Computed values

| compound | system | method | remark | mean nearest-neighbor distance of S [Å] | shortest nearest-neighbor distance of S [Å] | longest nearest-neighbor distance of S [Å] | displacement of S from the lattice site [Å] | mean nearest-neighbor distance of the replaced atom in the undoped host [Å] | mean linear lattice strain if the cell were freed [%] |
|---|---|---|---|---|---|---|---|---|---|
| SnO2 (P42/mnm) heavily doped with S to 1.1×10²¹ cm⁻³ (2.08% substitution of O) | periodic array of neutral dopants, at the undoped r2SCAN lattice, site symmetry m | r2SCAN | not checked against measurements; another form is close in energy, and other methods may prefer it | 2.327 | 2.303 | 2.339 | 0.47 | 2.064 | 0.495 |